DFT results

Calculations on a surface Cu atom (bonded to H and 9 Cu; level with the adsorbate-free surface's top heavy atom; one of 6 alike) beside the adsorbed product of the step SiH2* → SiH* + H* (earlier: SiH4 dissociates at its bond to H, then the fragment gives H to the face) on adsorbate-free Cu(111) (coverage 1.14 per nm²) with PBEsol ΔSCF on r²SCAN+rVV10 geometries (remark: its lab check passed, but had no case like this; the product may have lower forms) yield a core-level Cu 2p3/2 binding energy (from the Fermi level, calibrated to one measured line) of 932.69 eV and a core-level Cu 2p3/2 binding-energy shift (relative to the substrate's own line) of -0.12 eV.